Simulation summary

[DFT-r2SCAN] monoclinic Ag2Mn2InS6 in C2/m, monoclinic: nearest neighbours (Mn–S) = 2.41 Å, nearest neighbours (In–S) = 2.60 Å, nearest neighbours (Ag–S) = 2.70 Å